NbGdNaKO5 (100) surface (P4/nmm), terminated by 2 O, with KNaGdNbO beneath | r2SCAN | empty surface states below conduction bottom 0.53 eV | tensile surface stress averaged over directions -0.2 N/m